First-principles data

Calculations on the Tc_Si defect in beta-Si3N4 in #176 (charge +2, spin 1/2, about Cs symmetry, nucleus: N with 2 Si at 1.79 Å and 1 Tc at 1.85 Å, 1.85 Å from the atom with the most spin) with DD-PBE0 on HSE06 geometries yield an isotropic ¹⁴N hyperfine coupling a of 6.23 MHz, an axial ¹⁴N hyperfine coupling b (A∥ = a + 2b) of 10.9 MHz, a quadrupole coupling eQVzz/h of ¹⁴N of -1.32 MHz and a net spin on the atom (in its Voronoi cell) of 0.197 electrons.
With DD-PBE0 on HSE06 geometries, we obtain for Zr on Al's site next to interstitial N in wurtzite AlN in P63mc (charge +1, spin 1/2, about C1 symmetry, nucleus: N with 1 N at 1.34 Å, 1 Al at 1.79 Å and 1 Zr at 2.06 Å, part of the defect and with the most spin) an isotropic ¹⁴N hyperfine coupling a of 21.2 MHz, an axial ¹⁴N hyperfine coupling b (A∥ = a + 2b) of 30.0 MHz, a quadrupole coupling eQVzz/h of ¹⁴N of -4.11 MHz and a net spin on the atom (in its Voronoi cell) of 0.575 electrons.